Calculated properties

germanium (Ge) (Fd-3m), PKA on the Ge sublattice, E_PKA = 20.6 eV, one run, T = 0 K, 144 atoms, CN = 4 (Ge), initial velocity along [-1 0.19 0], 47° off the PKA→bonded neighbor vector, impact parameter b = 1.5 Å to Ge 4.5 Å ahead
functional: r²SCAN molecular dynamics
distance of the struck atom from its site (at 58.25 fs): 3.41 Å
distance of the struck atom from its site (at 89.33 fs): 4.00 Å
distance of the struck atom from its site (at 131.09 fs): 4.01 Å
distance of the struck atom from its site (at 200.33 fs): 4.37 Å
distance of the struck atom from its site (at 301.17 fs): 4.78 Å
distance of the struck atom from its site (at 446.43 fs): 5.53 Å

C ingress at the Si-terminated (011) face of IrSi, axes b < a < c, 1.3 C atoms/nm², from its most stable site up to 2.15 Å deep to that 2.15 to 4.3 Å deep
functional: BEEF-vdW + harmonic transition-state theory on rescaled rev-vdW-DF2 geometries and vibrations
remark: not checked against measurements; a whole plane shifted sideways, so it may depend on the slab's size
log10 of the rate constant in s⁻¹ (200 °C): -1.9
log10 of the rate constant in s⁻¹ (300 °C): 0.7
log10 of the rate constant in s⁻¹ (400 °C): 2.5

molybdenum (Mo) (Im-3m), vacancy-assisted diffusion of substitutional Ag on Mo sites, path: the lowest for long-range travel
functional: DFT (PBEsol)
remark: this method missed its lab check
migration barrier at a hydrostatic volume change of -1.5%: 1.340 eV
migration barrier at a hydrostatic volume change of +1.5%: 1.329 eV
migration barrier at -2% biaxial strain in the (110) plane in the most favourable orientation: 1.231 eV
migration barrier at +2% biaxial strain in the (110) plane in the most favourable orientation: 1.256 eV
migration barrier at -1% strain under uniaxial stress along [100] in the most favourable orientation: 1.320 eV
migration barrier at +1% strain under uniaxial stress along [100] in the most favourable orientation: 1.322 eV

hydroxylated monoclinic ZrO2(-111) with 4.5 bridging OH nm⁻², reaction O-H* + Hf(NMe2)4 → O-Hf(NMe2)3* + HNMe2 (Hf(NMe2)4 = tetrakis(dimethylamido)hafnium) at a full inhibitor layer of bis(dimethylamino)dimethylsilane (bound by SiMe2(NMe2)2 + H* → SiC4H12N* + C2H7N; 2.3 per nm²), less one molecule per cell,, surface cell area 1.33 nm²
functional: HSE06-D3(BJ)//r²SCAN+rVV10
remark: not checked against measurements
transition-state energy (relative to the separated reactants): -1.63 eV
activation barrier (from the adsorbed state): 0.47 eV
shift of the transition-state energy by the inhibitor (inhibited less uninhibited surface, each at its best site): 1.07 eV
reaction energy (from the separated reactants to the adsorbed products): -2.22 eV
reaction energy (from the separated reactants to the separated products): -2.80 eV

gas-phase reaction Sc(OH)3 → Sc(OH)2 + OH
functional: a collision-limit estimate on r²SCAN-D4//PBE0-D3(BJ)
remark: not checked against measurements
log10 of an upper bound on the high-pressure rate constant in s⁻¹ (200 °C): -39.7
log10 of an upper bound on the high-pressure rate constant in s⁻¹ (300 °C): -29.8
log10 of an upper bound on the high-pressure rate constant in s⁻¹ (400 °C): -22.8

IrAl (Pm-3m), free-standing (110) slab, 1.91 nm thick,, 9 monolayers, 300 K, transport along [001], projected onto atomic spheres
functional: DFT (r2SCAN)
share of the ballistic conductance (layer 1 from the top, Al/Ir): 20.0 %
share of the ballistic conductance (layer 2 from the top, Al/Ir): 12.7 %
share of the ballistic conductance (layer 3 from the top, Al/Ir): 8.5 %
share of the ballistic conductance (layer 4 from the top, Al/Ir): 6.0 %
share of the ballistic conductance (layer 5 from the top, Al/Ir): 5.8 %

Br atom loss from gaseous AsClBr2 to form AsClBr
functional: B2GP-PLYP-D3(BJ)//ωB97X-D3(BJ)
remark: not checked against measurements
bond dissociation energy at 0 K: 2.54 eV

heavily antimony-doped SiGe (F-43m, 1.5×10²¹ dopant atoms/cm³ on 6.25% of the silicon sites), ordered-alloy model without spin-orbit coupling, periodic arrangement of neutral dopant atoms, undoped bulk r2SCAN cell dimensions
functional: DFT (r2SCAN)
remark: not checked against measurements
energy of the conduction valley at L relative to the band edge (undoped host): 0.421 eV
change on doping in the energy of the conduction valley at L relative to the band edge: 0.003 eV

α-cristobalite SiO2(101) surface with 4.9 single silanol groups per nm², O atom (in Cl3H2HfO3Zr; bonded to Hf and Zr) of the adsorbed product of the step Zr-O-H* + HfCl4 → Zr-O-HfCl3* + HCl (earlier: ZrCl4 binds at O-H and loses Cl as HCl, then H2O replaces the grafted group's Cl with OH, releasing HCl (three times)), surface coverage 0.61 nm⁻²
functional: HSE06 ΔSCF on r²SCAN+rVV10 geometries
remark: not checked against measurements; the product may have lower forms
core-level O 1s binding-energy shift (relative to O bonded to 2 H in gaseous H2O): -3.48 eV

IGZO (InGaZnO4) (P2/m), Li at the Zn position complexed with Zn on the Ga site (LiZn–ZnGa), cation-ordered structure, lowest-energy configuration for each charge state
functional: DD-r²SCAN
remark: not checked against measurements
relaxation volume (charge -1, Fermi level at the valence band top): 1.3 Å³
relaxation volume (charge -1, Fermi level at the conduction band bottom): -2.4 Å³

the aqueous cleavage of the Sb-O bond of Sb(OH)2-OSb(OH)2 (a cluster model of the native oxide of a III-V compound of Sb) by HF2⁻, 3 further explicit waters, etchant at 1 mol/L, associative path
functional: PBE0-D3(BJ)/SMD//B3LYP-D4
remark: this method missed its lab check
Gibbs energy barrier at 25 °C (largest rise from the reactants or any minimum reached first): 28.8 kJ/mol
log10 of the Eyring rate per bond in s⁻¹ (25 °C, 1 mol/L of etchant): 7.8

bare Ru(0001), Si atom (bonded to 2 Cl, and to 3 Ru of the surface) of intact adsorbed SiCl2, coverage 0.99 per nm²
functional: r²SCAN ΔSCF on r²SCAN+rVV10 geometries
remark: its lab check passed, but had no case like this; at best metastable, as a reacted form is lower
core-level Si 2p3/2 binding energy (from the Fermi level, calibrated to one measured line): 100.08 eV

clean Si(001) 2×1, reaction Si4H10(g) → Si2H5* + Si2H5* (dissociative adsorption; the two halves go to facing atoms of two dimer rows) at whichever two nearby dimer atoms give the lowest path (bare Si and bare Si), 2.36 nm² supercell
functional: r²SCAN+rVV10
remark: this method missed its lab check on barriers; a lower path may exist; a state with two lone dangling bonds may have a lower, spin-polarized form
activation barrier (from the adsorbed state): 0.49 eV
transition-state energy (relative to the separated reactants): -0.49 eV
reverse barrier: 2.07 eV
overall barrier (largest rise from any state to a later one): 0.49 eV

Si(SH)2⁺ + SH + 2e⁻ channel in electron ionization of gas-phase Si(SH)3
functional: r²SCAN-D4//ωB97X-D3(BJ)
remark: not checked against measurements
thermochemical threshold energy at 0 K: 10.58 eV

corundum (alumina), C at the Al position complexed with the H interstitial (C_Al–H_i), charge -1, spin 1/2, about C1 symmetry, nucleus: Al with 6 O at 1.84 to 2.13 Å, 3.08 Å from the atom with the most spin
functional: DD-PBE0 on HSE06 geometries
remark: this charge is never the stable one; the isotropic part lacks core polarization
isotropic ²⁷Al hyperfine coupling a: 10.9 MHz
axial ²⁷Al hyperfine coupling b (A∥ = a + 2b): 1.38 MHz

gas-phase dissociative electron attachment e⁻ + Ru(allyl)Br → Ru(allyl) + Br⁻
functional: CCSD(T)//ωB97X-D3(BJ)
remark: not checked against measurements
thermochemical threshold energy at 0 K: 0.35 eV

adsorbed CH3CH2CH2CH3 on Al-terminated Al3Ti(110)
functional: r²SCAN+rVV10//rev-vdW-DF2
remark: the same calculation in rev-vdW-DF2 missed its lab check on binding energies
harmonic free energy of adsorption at 10 Pa (200 °C): 0.78 eV
harmonic free energy of adsorption at 10 Pa (300 °C): 1.00 eV
harmonic free energy of adsorption at 10 Pa (400 °C): 1.22 eV

zinc blende Al0.75Sc0.25N with Lu on 12.5% of the cation sites, stress-free, one quasi-random Al30Sc12Lu6N48 cell
functional: DFT (PBEsol)
remark: not checked against measurements
energy relative to the wurtzite phase: 115.9 meV per formula unit

gas-phase reaction TiI(OMe)3 → TiI(OMe)2 + OMe
functional: a collision-limit estimate on r²SCAN-D4//PBE0-D3(BJ)
remark: not checked against measurements
log10 of an upper bound on the high-pressure rate constant in s⁻¹ (200 °C): -24.4
log10 of an upper bound on the high-pressure rate constant in s⁻¹ (300 °C): -16.7
log10 of an upper bound on the high-pressure rate constant in s⁻¹ (400 °C): -11.3

wurtzite GaN with 25% Mg and 25% Sn on the cation sublattice, stress-free, Ga24Mg12Sn12N48 SQS supercell, one configuration
functional: r²SCAN+rVV10
effective coordination number of Ga: 3.9
mean bond length of Ga: 1.958 Å
effective coordination number of Mg: 3.9
mean bond length of Mg: 2.062 Å
effective coordination number of Sn: 3.9
mean bond length of Sn: 2.058 Å

clean (110) facet of W, reaction Ru(EtCp)2 → Ru(EtCp)* + EtCp* (Ru(EtCp)2 = bis(ethylcyclopentadienyl)ruthenium), surface cell area 1.13 nm²
functional: RPBE//r²SCAN+rVV10
remark: r2SCAN+rVV10 missed its lab check on barriers; a higher saddle may lie on the way; crowded by its periodic images; the adsorbed molecule has a nearly broken bond
activation barrier (from the adsorbed state): 0.58 eV

non-crystalline TiO2 with 4.1 surface OH groups per square nanometer, reaction O-H* + Hf(NMe2)4 → O-Hf(NMe2)3* + HNMe2 (Hf(NMe2)4 = tetrakis(dimethylamido)hafnium) at a full inhibitor layer of aniline (bound by aniline + OH* → C6H6N* + H2O; 2.7 per nm²), supercell area 1.46 nm², p_gas = 10 Pa
functional: transition-state theory on HSE06-D3(BJ)//r²SCAN+rVV10
remark: not checked against measurements; a surface atom is drawn up, over an unknown barrier; one patch of a glass that a learned potential made; with estimated vibrations
log10 of the net rate per site in s⁻¹, ignoring competing reactions (150 °C): -1.0
log10 of the net rate per site in s⁻¹, ignoring competing reactions (250 °C): 2.5
log10 of the net rate per site in s⁻¹, ignoring competing reactions (350 °C): 2.6

Pca2₁ ZrO2 with In on 6.25% and Ta on 6.25% of the cation sites, zero stress, one Zr28In2Ta2O64 SQS supercell, best unconstrained minimum-energy path found for switching 32 f.u.
functional: DFT-LDA
remark: not checked against measurements
switching barrier: 35.2 meV per formula unit

second transition structure along the aqueous reaction pathway for F⁻-mediated Hf–O scission in HfO2 modeled as a Hf(OH)3-OHf(OH)3 cluster, no further explicit waters, etchant at 1 mol/L, a path on which the metal first binds the new group; at this point: H transfer
functional: ωB97M-V/SMD//B3LYP-D4
Hf-O Wiberg bond order (bond to the leaving group): 0.55
intrinsic atomic orbital charge on the central Hf: 1.86 e
intrinsic atomic orbital charge on the leaving O: -0.89 e